Computed values

Ti4CoNi [Cmmm] by MACE-MPA-0 (machine-learned potential) => ΔE_mix vs. I4/mmm Ti2Co and I4/mmm Ti2Ni 9.633 meV per atom